At the MACE-MPA-0 (machine-learned potential) level, RuNi2Co3 [P3m1] shows a formation energy from the elements of 0.1 eV/atom.